antipolar orthorhombic zirconia | DFT-r2SCAN | highest lattice vibrational frequency: 787 1/cm | first moment of the normalized phonon density of states: 374 1/cm | Θ_D from the first moment of the phonon DOS: 718 K | largest gap in the vibrational density of states (VDOS): 0 1/cm | zero-point vibrational energy (ZPVE): 69.6 meV per atom | specific heat c_v at 298 K: 0.457 kJ/(kg K)
Ag3(SeO4)F (P-43m) | DFT-r2SCAN | 1D u_rms(Ag) at 298 K: 0.224 Å | 1D u_rms(Se) at 298 K: 0.173 Å | 1D u_rms(O) at 298 K: 0.219 Å | 1D u_rms(F) at 298 K: 0.210 Å
barium lanthanum sulfide BaLa2S4 (I-42d), at 600 K | r2SCAN+rVV10 | frequency below which phonons contribute 50% of κ_L in 100 nm grains: 45 1/cm | frequency below which phonons contribute 90% of κ_L in 100 nm grains: 113 1/cm
SrAg(CO3)2 (C2/c) | DFT-r2SCAN (remark: has imaginary modes) | largest imaginary phonon frequency: -52 1/cm